{"formula": "CdSiP₂", "sg": "I4̄2d", "case": "cadmium-site silver", "xc": "the study of a defect (r2SCAN+rVV10, against HSE06's band edges)", "defect's formation energy in mid-gap, under the growth that favours it [eV]": 0.30}
{"formula": "SrAgSF", "sg": "P4/nmm", "case": "Ag vacancy", "xc": "the study of a defect (r2SCAN+rVV10, against HSE06's band edges)", "defect's formation energy in mid-gap, under the growth that favours it [eV]": -0.62}
{"formula": "double perovskite Ba₂InNbO₆", "case": "barium-site potassium", "xc": "the study of a defect (r2SCAN, against HSE06's band edges, with one trapped carrier's self-interaction removed)", "defect's formation energy in mid-gap, under the growth that favours it [eV]": -0.48}
{"formula": "orthorhombic perovskite LaGaO₃", "case": "gallium-site zinc", "xc": "the study of a defect (r2SCAN, against HSE06's band edges, with one trapped carrier's self-interaction removed)", "defect's formation energy in mid-gap, under the growth that favours it [eV]": -0.14}
{"formula": "Mg₂BiI", "sg": "I4̄2d", "case": "hydrogen interstitial", "xc": "the study of a defect (r2SCAN+rVV10, against HSE06's band edges)", "defect's formation energy in mid-gap, under the growth that favours it [eV]": 1.16}
{"formula": "Ag₂HgSiSeS₃", "sg": "Cm", "case": "hydrogen interstitial", "xc": "the study of a defect (r2SCAN, against HSE06's band edges)", "defect's formation energy in mid-gap, under the growth that favours it [eV]": 1.05}
{"formula": "B₂AsP", "sg": "R3m", "case": "hydrogen interstitial", "xc": "the study of a defect (r2SCAN+rVV10, against HSE06's band edges)", "defect's formation energy in mid-gap, under the growth that favours it [eV]": 2.95}
{"formula": "Cu₂ZnSiSe₄", "sg": "Pna2₁", "case": "hydrogen interstitial", "xc": "the study of a defect (r2SCAN, against HSE06's band edges)", "defect's formation energy in mid-gap, under the growth that favours it [eV]": 1.75}